DFT results

1. (111) cubic SrH2 surface (Fm-3m, cubic), 10.2 Å film: HSE06@PBE computed minimum direct band gap 3.914 eV